Computed values

When a P substitutional on Ge in zinc-blende GeSi (ordered host, 1×10²⁰ defects per cm³ in charge state +1, excluding free-carrier scattering) is calculated with PBEsol (partly with r2SCAN force constants) + T-matrix and Boltzmann transport (remark: the same calculation in r2SCAN missed its lab check on dopants that give free carriers; the real, disordered material conducts heat much less well), the mean phonon-defect scattering rate from the mass change alone (0.5 THz) is 0.0039 ns⁻¹, the mean phonon-defect scattering rate from the mass change alone (1 THz) is 0.064 ns⁻¹, the mean phonon-defect scattering rate from the mass change alone (1.5 THz) is 0.35 ns⁻¹, the mean phonon-defect scattering rate from the mass change alone (2 THz) is 1.5 ns⁻¹, the mean phonon-defect scattering rate from the mass change alone (3 THz) is 19 ns⁻¹ and the mean phonon-defect scattering rate from the mass change alone (4 THz) is 44 ns⁻¹.

We ran HSE06 (partly with r2SCAN force constants) + T-matrix and Boltzmann transport on a Ti substitutional in diamond cubic Si (neutral, defect concentration 1 × 10²⁰ cm⁻³) (remark: the same calculation in r2SCAN missed its lab check; from a small supercell, whose images affect the defect strongly) and found that its mean phonon-defect scattering rate from the mass change alone (1 THz) is 0.013 ns⁻¹, its mean phonon-defect scattering rate from the mass change alone (1.5 THz) is 0.075 ns⁻¹, its mean phonon-defect scattering rate from the mass change alone (2 THz) is 0.29 ns⁻¹, its mean phonon-defect scattering rate from the mass change alone (3 THz) is 3.2 ns⁻¹, its mean phonon-defect scattering rate from the mass change alone (4 THz) is 21 ns⁻¹ and its mean phonon-defect scattering rate from the mass change alone (6 THz) is 15 ns⁻¹.

When a P substitutional on Ga in zinc-blende GaAs (charge state +2, free-carrier scattering neglected, defect concentration 1 × 10²⁰ cm⁻³) is calculated with HSE06 (partly with r2SCAN force constants) + T-matrix and Boltzmann transport (remark: the same calculation in r2SCAN missed its lab check on dopants that give free carriers), the mean phonon-defect scattering rate from the mass change alone (0.5 THz) is 0.0032 ns⁻¹, the mean phonon-defect scattering rate from the mass change alone (1 THz) is 0.057 ns⁻¹, the mean phonon-defect scattering rate from the mass change alone (1.5 THz) is 0.37 ns⁻¹, the mean phonon-defect scattering rate from the mass change alone (2 THz) is 2.3 ns⁻¹, the mean phonon-defect scattering rate from the mass change alone (3 THz) is 18 ns⁻¹ and the mean phonon-defect scattering rate from the mass change alone (4 THz) is 3.6 ns⁻¹.

When Ge on Al's site in α-Al2O3 (R-3c) (charge -3, Ge relaxed off the site, no free-carrier scattering, 1e20 defects/cm³) is calculated with r2SCAN + T-matrix and Boltzmann transport (remark: this method missed its lab check on dopants that give free carriers), the mean phonon-defect scattering rate from the mass change alone (2 THz) is 0.24 ns⁻¹, the mean phonon-defect scattering rate from the mass change alone (3 THz) is 1.6 ns⁻¹, the mean phonon-defect scattering rate from the mass change alone (4 THz) is 8.0 ns⁻¹, the mean phonon-defect scattering rate from the mass change alone (6 THz) is 140 ns⁻¹, the mean phonon-defect scattering rate from the mass change alone (8 THz) is 87 ns⁻¹ and the mean phonon-defect scattering rate from the mass change alone (12 THz) is 39 ns⁻¹.

We ran r2SCAN + T-matrix and Boltzmann transport on Mo on Si's site in 4H-SiC (P63mc) (4H polytype, quasi-cubic (k) Si site, charge +2, no free-carrier scattering, 1e20 defects/cm³) (remark: this method missed its lab check on dopants that give free carriers) and found that its mean phonon-defect scattering rate from the mass change alone (2 THz) is 0.50 ns⁻¹, its mean phonon-defect scattering rate from the mass change alone (3 THz) is 3.5 ns⁻¹, its mean phonon-defect scattering rate from the mass change alone (4 THz) is 19 ns⁻¹, its mean phonon-defect scattering rate from the mass change alone (6 THz) is 330 ns⁻¹, its mean phonon-defect scattering rate from the mass change alone (8 THz) is 92 ns⁻¹ and its mean phonon-defect scattering rate from the mass change alone (12 THz) is 60 ns⁻¹.

When a Ru substitutional on In in zinc-blende InP (F-43m, cubic) (charge state +1, free-carrier scattering neglected, defect concentration 1 × 10²⁰ cm⁻³) is calculated with r2SCAN + T-matrix and Boltzmann transport (remark: this method missed its lab check on dopants that give free carriers), the mean phonon-defect scattering rate from the mass change alone (0.5 THz) is 0.00075 ns⁻¹, the mean phonon-defect scattering rate from the mass change alone (1 THz) is 0.017 ns⁻¹, the mean phonon-defect scattering rate from the mass change alone (1.5 THz) is 0.18 ns⁻¹, the mean phonon-defect scattering rate from the mass change alone (2 THz) is 1.5 ns⁻¹ and the mean phonon-defect scattering rate from the mass change alone (3 THz) is 2.7 ns⁻¹.

We ran HSE06 (partly with r2SCAN force constants) + T-matrix and Boltzmann transport on a Sr substitutional on Ga in wurtzite GaN (P6$_3$mc, hexagonal) (charge state -1, free-carrier scattering neglected, defect concentration 1 × 10²⁰ cm⁻³) (remark: the same calculation in r2SCAN missed its lab check on dopants that give free carriers; from a small supercell, whose images affect the defect strongly) and found that its mean phonon-defect scattering rate from the mass change alone (1 THz) is 0.0029 ns⁻¹, its mean phonon-defect scattering rate from the mass change alone (1.5 THz) is 0.016 ns⁻¹, its mean phonon-defect scattering rate from the mass change alone (2 THz) is 0.055 ns⁻¹, its mean phonon-defect scattering rate from the mass change alone (3 THz) is 0.40 ns⁻¹, its mean phonon-defect scattering rate from the mass change alone (4 THz) is 2.8 ns⁻¹ and its mean phonon-defect scattering rate from the mass change alone (6 THz) is 6.6 ns⁻¹.

We ran HSE06 (partly with r2SCAN force constants) + T-matrix and Boltzmann transport on a B substitutional on P in zinc-blende AlP (charge state -2, free-carrier scattering neglected, defect concentration 1 × 10²⁰ cm⁻³) (remark: the same calculation in r2SCAN missed its lab check on dopants that give free carriers) and found that its mean phonon-defect scattering rate from the mass change alone (1 THz) is 0.018 ns⁻¹, its mean phonon-defect scattering rate from the mass change alone (1.5 THz) is 0.095 ns⁻¹, its mean phonon-defect scattering rate from the mass change alone (2 THz) is 0.32 ns⁻¹, its mean phonon-defect scattering rate from the mass change alone (3 THz) is 2.0 ns⁻¹, its mean phonon-defect scattering rate from the mass change alone (4 THz) is 9.3 ns⁻¹ and its mean phonon-defect scattering rate from the mass change alone (6 THz) is 29 ns⁻¹.

When a Bi substitutional on Zn in B4 ZnO (charge state +1, free-carrier scattering neglected, defect concentration 1 × 10²⁰ cm⁻³) is calculated with HSE06 (partly with r2SCAN force constants) + T-matrix and Boltzmann transport (remark: the same calculation in r2SCAN missed its lab check on dopants that give free carriers; the longest shear waves are probably too slow), the mean phonon-defect scattering rate from the mass change alone (0.5 THz) is 0.057 ns⁻¹ and the mean phonon-defect scattering rate from the mass change alone (1 THz) is 1.1 ns⁻¹.

We ran HSE06 (partly with r2SCAN force constants) + T-matrix and Boltzmann transport on a C substitutional on B in c-BN (charge state +1, free-carrier scattering neglected, defect concentration 1 × 10²⁰ cm⁻³) (remark: the same calculation in r2SCAN missed its lab check on dopants that give free carriers) and found that its mean phonon-defect scattering rate from the mass change alone (3 THz) is 0.00020 ns⁻¹, its mean phonon-defect scattering rate from the mass change alone (4 THz) is 0.00064 ns⁻¹, its mean phonon-defect scattering rate from the mass change alone (6 THz) is 0.0035 ns⁻¹, its mean phonon-defect scattering rate from the mass change alone (8 THz) is 0.012 ns⁻¹, its mean phonon-defect scattering rate from the mass change alone (12 THz) is 0.085 ns⁻¹ and its mean phonon-defect scattering rate from the mass change alone (16 THz) is 0.45 ns⁻¹.

When a S substitutional on O in ZnInGaO$_4$ (R3m, rhombohedral) (ordered configuration, O site (1 Ga, 3 Zn neighbors), charge state q = 0, n$_{def}$ = 1 × 10²⁰ cm⁻³) is calculated with PBEsol (partly with r2SCAN force constants) + T-matrix and Boltzmann transport (remark: the same calculation in r2SCAN missed its lab check; the real, disordered material conducts heat much less well), the mean phonon-defect scattering rate from the mass change alone (0.5 THz) is 0.00033 ns⁻¹, the mean phonon-defect scattering rate from the mass change alone (1 THz) is 0.0054 ns⁻¹, the mean phonon-defect scattering rate from the mass change alone (1.5 THz) is 0.028 ns⁻¹, the mean phonon-defect scattering rate from the mass change alone (2 THz) is 0.11 ns⁻¹, the mean phonon-defect scattering rate from the mass change alone (3 THz) is 1.1 ns⁻¹ and the mean phonon-defect scattering rate from the mass change alone (4 THz) is 1.4 ns⁻¹.

We ran r2SCAN + T-matrix and Boltzmann transport on a Br substitutional in alpha-Ge (charge state +1, free-carrier scattering neglected, defect concentration 1 × 10²⁰ cm⁻³) (remark: this method missed its lab check on dopants that give free carriers; rough, as its electronic state depends on the k-points; rough, as an atom is too loosely held to be harmonic) and found that its mean phonon-defect scattering rate from the mass change alone (0.5 THz) is 0.00011 ns⁻¹, its mean phonon-defect scattering rate from the mass change alone (1 THz) is 0.0020 ns⁻¹, its mean phonon-defect scattering rate from the mass change alone (1.5 THz) is 0.015 ns⁻¹, its mean phonon-defect scattering rate from the mass change alone (2 THz) is 0.13 ns⁻¹, its mean phonon-defect scattering rate from the mass change alone (3 THz) is 0.32 ns⁻¹ and its mean phonon-defect scattering rate from the mass change alone (4 THz) is 0.13 ns⁻¹.

We ran r2SCAN + T-matrix and Boltzmann transport on Mg on B's site in cubic BAs (F-43m) (charge -1, no free-carrier scattering, 1e20 defects/cm³) (remark: this method missed its lab check on dopants that give free carriers) and found that its mean phonon-defect scattering rate from the mass change alone (1.5 THz) is 0.0074 ns⁻¹, its mean phonon-defect scattering rate from the mass change alone (2 THz) is 0.025 ns⁻¹, its mean phonon-defect scattering rate from the mass change alone (3 THz) is 0.15 ns⁻¹, its mean phonon-defect scattering rate from the mass change alone (4 THz) is 0.79 ns⁻¹, its mean phonon-defect scattering rate from the mass change alone (6 THz) is 1.9 ns⁻¹ and its mean phonon-defect scattering rate from the mass change alone (8 THz) is 0.47 ns⁻¹.

When a Sb substitutional on Ga in β-Ga$_2$O$_3$ (octahedral Ga position, charge q = 0, defect density 1e20 cm⁻³) is calculated with r2SCAN + T-matrix and Boltzmann transport (remark: this method missed its lab check; the longest shear waves are probably too slow), the mean phonon-defect scattering rate from the mass change alone (1 THz) is 0.048 ns⁻¹.

We ran PBEsol (partly with r2SCAN force constants) + T-matrix and Boltzmann transport on a Sn substitutional on As in cubic AlAs (charge state -1, free-carrier scattering neglected, defect concentration 1 × 10²⁰ cm⁻³) (remark: the same calculation in r2SCAN missed its lab check on dopants that give free carriers) and found that its mean phonon-defect scattering rate from the mass change alone (0.5 THz) is 0.0070 ns⁻¹, its mean phonon-defect scattering rate from the mass change alone (1 THz) is 0.14 ns⁻¹, its mean phonon-defect scattering rate from the mass change alone (1.5 THz) is 1.2 ns⁻¹, its mean phonon-defect scattering rate from the mass change alone (2 THz) is 11 ns⁻¹, its mean phonon-defect scattering rate from the mass change alone (3 THz) is 15 ns⁻¹ and its mean phonon-defect scattering rate from the mass change alone (4 THz) is 13 ns⁻¹.

When a C substitutional on Be in bromellite (BeO) (charge state -4, off-site C (interstitial–vacancy-like), free-carrier scattering neglected, defect concentration 1×10²⁰ cm⁻³) is calculated with PBEsol (partly with r2SCAN force constants) + T-matrix and Boltzmann transport (remark: the same calculation in r2SCAN missed its lab check on dopants that give free carriers), the mean phonon-defect scattering rate from the mass change alone (3 THz) is 0.0059 ns⁻¹, the mean phonon-defect scattering rate from the mass change alone (4 THz) is 0.019 ns⁻¹, the mean phonon-defect scattering rate from the mass change alone (6 THz) is 0.11 ns⁻¹, the mean phonon-defect scattering rate from the mass change alone (8 THz) is 0.45 ns⁻¹, the mean phonon-defect scattering rate from the mass change alone (12 THz) is 2.9 ns⁻¹ and the mean phonon-defect scattering rate from the mass change alone (16 THz) is 2.9 ns⁻¹.